Calculated properties

4H-SiC [P63mc], B on Si's site next to interstitial C, in its lowest form at each charge; DD-r2SCAN (remark: not checked against measurements); lowest principal value of the defect elastic dipole, q = -1, Fermi energy at the valence-band maximum (expansion positive): -11.3 eV; middle principal elastic dipole moment at charge -1, Fermi level at VBM (sign convention: positive expands the crystal): -1.2 eV; highest elastic dipole principal value for the defect with charge -1, Fermi level at the top of the valence band (expansion positive): 21.7 eV
the reactant complex of the gas-phase protolysis CuI + H2O2 → Cu(OOH) + HI, singlet; ωB97X-D3(BJ); scissile Cu–I bond distance: 2.37 Å; MBO of the Cu–I bond that breaks in the reaction: 1.04; scissile H–O bond distance: 0.97 Å; MBO of the H–O bond that breaks in the reaction: 0.94; Cu–O distance (bond formed in the reaction): 2.00 Å; copper-oxygen bond order from Mayer analysis for the bond that the reaction forms: 0.32
pristine Al(111), ordered monolayer of the alcohol C12H26O (R-OH → RO* + ½ H2, R = dodecyl), 4.84 × 10¹⁴ molecules/cm², 1 per cell; BEEF-vdW on rev-vdW-DF2 geometries (remark: not checked against measurements; a thicker slab binds a little more weakly); energy of reaction per attached molecule starting from the unfunctionalised substrate and the gas (negative if downhill): -1.53 eV
HfSiO$_{4}$ [I4$_{1}$/amd, no. 141], fluorine–nitrogen complex (FO–NO), charge +1, spin 1/2, about Cs symmetry, nucleus: O with 1 Si at 1.63 Å and 2 Hf at 2.10 to 2.32 Å, 2.96 Å from the atom with the most spin, mean of 2 alike; DD-PBE0 on HSE06 geometries; isotropic part of the ¹⁷O hyperfine tensor: -4.00 MHz; anisotropic ¹⁷O hyperfine coupling constant b (A∥ = a + 2b): -2.11 MHz; electric quadrupole interaction constant eQV_zz/h of O-17: -2.98 MHz; spin density integrated over the atom's Voronoi cell: 0.012 electrons
Al$_{3}$Ta [I4/mmm, no. 139], carbon–vacancy complex (C$_{i}$–V$_{Al}$), D022-type structure, Al vacancy at 4d; LAK + defect scattering theory (remark: not checked against measurements; only the initial slope, as a whole at.% may add far less; spin-orbit coupling would change it); average residual resistivity per at.% over crystal directions, dilute limit: 90.1 μΩ cm per at.%
the reaction MoH2Cp2* → MoH2(Cp)* + (Cp)* on Mo(110) precovered with 6.8 O per nm², 1.75 nm² cell; optB88-vdW//rev-vdW-DF2 (remark: the same calculation in rev-vdW-DF2 missed its lab check on clean surfaces' barriers; an adsorbate's ring lies on the surface, and has nearly left its metal); activation energy from the adsorbed reactant: 0.26 eV
Ir(111), with a quarter layer of O in fcc hollows (2×2), gain peak (mostly the bend of CH bonded to two C and Ru; the higher in wavenumber of 2 such) in the infrared difference spectrum (after less before, reacting groups only, field normal to the surface, 20 cm-1 line width) of the step Ru(EtCp)2 → C14H17Ru* + H* (Ru(EtCp)2 dissociates at a C-H bond of an ethyl's CH3), A$_{cell}$ = 1.0 nm²; r2SCAN+rVV10 (remark: not checked against measurements; the product may have lower forms); increase in infrared intensity per cell (equivalent single line of the same height): 2.1 km/mol
N on O's site near the interface of SiO2 on the polar faces of GaN, 1.3 Å into the amorphous SiO2 from interface 1, the Ga face, (0001), of GaN against SiO2, at a site bonded to 1 Ga + 1 Si, Fermi level at the VBM of GaN, against N2 molecules and O2 molecules; HISS (remark: one site in one model; includes a wider rearrangement of the stack; not checked against measurements); defect formation energy in charge state +2: 2.78 eV